Calculated properties

compound & system & method & remark & log10 of the equilibrium fractional coverage by the intact molecule, ignoring reactions (250 °C) \\
\hline
amorphous SiO2 with 4.1 OH per nm² & tricarbonyl(trimethylenemethane)ruthenium adsorbed on a full inhibitor layer of butanoic acid (bound by nPrCOOH + OH* → C4H7O2* + H2O; 3.4 per nm²), 1.45 nm² cell, gas at 10 Pa & transition-state theory on HSE06-D3(BJ)//r2SCAN+rVV10 & not checked against measurements; one patch of a glass that a learned potential made; the slab has a lower form; with estimated vibrations & -7.9 \\
clean Ru(0001) & RuO4 adsorbed on a full inhibitor layer of benzaldehyde (bound by benzaldehyde → C7H5O* + ½ H2; 2.5 per nm²), 1.57 nm² periodic slab, gas held at 10 Pa & transition-state theory on optB88-vdW//r2SCAN+rVV10 & not checked against measurements; with estimated vibrations & 0.0 \\
a-Al₂O₃ (7.2 OH/nm²) & tetrakis(dimethylamido)hafnium adsorbed on a full inhibitor layer of ethanol (bound by EtOH + OH* → C2H5O* + H2O; 5.4 per nm²), less one molecule per cell,, 1.11 nm² periodic slab, gas held at 10 Pa & transition-state theory on optB88-vdW//r2SCAN+rVV10 & not checked against measurements; one patch of a glass that a learned potential made; the slab has a lower form; with estimated vibrations & -4.6 \\
bare (100) face of TiN & bis(cyclopentadienyl)dihydridomolybdenum adsorbed on a full inhibitor layer of aniline (bound by aniline → C6H6N* + ½ H2; 4.5 per nm²), 1.78 nm² periodic slab, gas held at 10 Pa & transition-state theory on rev-vdW-DF2//r2SCAN+rVV10 & not checked against measurements; its electronic state is in doubt; with estimated vibrations & -9.4 \\
clean W(110) & triisobutylaluminium adsorbed, 1.48 nm² periodic slab, gas held at 10 Pa & transition-state theory on r2SCAN+rVV10 & - & 0.0 \\
NH₂/NH-terminated amorphous Si₃N₄ (4.3 NH₂/nm², 4.3 NH/nm²) & methoxytrimethylsilane adsorbed, 1.16 nm² periodic slab, gas held at 10 Pa & transition-state theory on r2SCAN+rVV10 & not checked against measurements; one patch of a glass that a learned potential made; the slab has a lower form & -7.2 \\
bare Mo(110) & trimethylgallium adsorbed on a full inhibitor layer of butanethiol (bound by BuSH → C4H9S* + ½ H2; 5.9 per nm²), less one molecule per cell,, 1.54 nm² cell, gas at 10 Pa & transition-state theory on rev-vdW-DF2//r2SCAN+rVV10 & not checked against measurements; with estimated vibrations & -9.4 \\
clean Cu(111) & tetrakis(ethylmethylamido)hafnium adsorbed on a full inhibitor layer of pyridine (bound by pyridine → C5H4N* + ½ H2; 4.7 per nm²), 1.48 nm² periodic slab, gas held at 10 Pa & transition-state theory on r2SCAN+rVV10 & not checked against measurements; with estimated vibrations & -10.4 \\
amorphous Si2N2O with 1.7 NH2, 3.4 OH and 3.4 NH per nm² & PH3 adsorbed, 1.18 nm² cell, gas at 10 Pa & transition-state theory on rev-vdW-DF2//r2SCAN+rVV10 & not checked against measurements; one patch of a glass that a learned potential made; the slab has a lower form & -8.0 \\
clean TiSi₂(001) with the C54 structure & tricarbonyl(trimethylenemethane)ruthenium adsorbed on a full inhibitor layer of acetic acid (bound by AcOH → C2H3O2* + H*; 3.2 per nm²), less one molecule per cell,, 1.57 nm² periodic slab, gas held at 10 Pa & transition-state theory on r2SCAN+rVV10 & not checked against measurements; the slab has a lower form; with estimated vibrations & -9.3 \\
a-HfO₂ (6.7 OH/nm²) & methoxo(methyl)bis(methylcyclopentadienyl)hafnium adsorbed on a full inhibitor layer of bis(dimethylamino)dimethylsilane (bound by SiMe2(NMe2)2 + H* → SiC4H12N* + C2H7N; 1.7 per nm²), 1.19 nm² periodic slab, gas held at 10 Pa & transition-state theory on r2SCAN+rVV10 & not checked against measurements; one patch of a glass that a learned potential made; with estimated vibrations & -9.0 \\